Computed values

According to DFT (LDA), perovskite-phase SrZrO3 with 1 aluminum and 1 niobium co-substituted for zirconium in every 8 formula units (lowest-energy configuration located, stress-free, space-group symmetry P-1, apc ≤ bpc ≤ cpc, clamped single domain at 0 K) (remark: the same calculation in r2SCAN+rVV10 missed its lab check) has a lowest eigenvalue of ε(0) of 33.2, a middle eigenvalue of the static dielectric tensor of 33.7 and a highest principal value of the static permittivity tensor of 78.1. According to r2SCAN+rVV10 with PBEsol's Born charges and ε∞, perovskite (BaTiO3)_8 containing 3 Ba-site Nd and 3 Ti-site Al (one SQS supercell relaxed to zero stress, P1 symmetry, apc ≤ bpc ≤ cpc, monodomain, fixed-strain response at T = 0 K) (remark: this method missed its lab check; a very soft mode makes the permittivity uncertain along one axis; functionals disagree over twofold along one direction; the cell is polar, so this may be a frozen ferroelectric's response) has a lowest eigenvalue of ε(0) of 56.8, a middle eigenvalue of the static dielectric tensor of 125 and a highest principal value of the static permittivity tensor of 296. According to DFT (LDA), perovskite-phase BaTiO3 with 2 erbium substituted for titanium and 1 oxygen vacancy for every 8 formula units (most favorable arrangement found, cell and ions relaxed, space group P1, pseudo-cubic axes with a ≤ b ≤ c, monodomain fixed-strain response at 0 K) (remark: the same calculation in r2SCAN+rVV10 missed its lab check) has a lowest eigenvalue of ε(0) of 25.5, a middle eigenvalue of the static dielectric tensor of 30.6 and a highest principal value of the static permittivity tensor of 33.0. According to DFT (LDA), anatase-structured TiO2–ZrO2 ordered as a (001) superlattice (5 and 1 cation planes in turn, stress-free, space group C2221, the ideal anatase cell's axes a ≤ b, single domain at 0 K and fixed strain) (remark: the same calculation in r2SCAN+rVV10 missed its lab check; functionals disagree on whether it's polar) has a lowest eigenvalue of ε(0) of 22.4, a middle eigenvalue of the static dielectric tensor of 106 and a highest principal value of the static permittivity tensor of 108.